Within DD-RSH-CAM, arsenic replacing indium in indium(III) nitride (remark: a further charge may be stable; this method missed its lab check) is found to have a highest thermodynamically stable charge state of 2 e and a minimum stable charge q_min of 0.00 e.
missing O atom with F added, near the boundary of amorphous Al2O3 on amorphous InGaZn4O7 (0.2 angstroms inside the Al2O3 (amorphous) from interface 1) was studied in HSE06 (remark: one site in one model), where its net magnetic moment (spin only) in charge state +1 equals 0.00 Bohr magnetons, its shortest bond length of the F atom, to Al, charge state +1 equals 1.84 Å and its net atomic charge on the F atom from IAO population analysis, charge state +1 equals -0.63 e.
The reaction AlMe3 → AlMe2* + Me* (AlMe3 = trimethylaluminium) on Cu2O(100) with 5.6 bridging OH per nm² (a model of copper's native oxide) (1.43 nm² cell) was studied in r2SCAN+rVV10 (remark: the saddle covers only part of the step), where its d_TS(Al–O) of the bond formed in the reaction equals 1.82 Å, its d_TS(C–Cu) of the bond formed in the reaction equals 1.98 Å, its d_TS(Al–C) of the bond cleaved in the reaction equals 2.21 Å and its TS imaginary frequency (lower bound) equals 167 cm^-1.
SiICH2CHCH2 on Si-terminated MnP-type RhSi(011), axes b < a < c was studied in rev-vdW-DF2 (remark: this method missed its lab check), where its E_f (vs. CH4(g), SiH4(g), HI(g), H2(g)) equals 0.19 eV.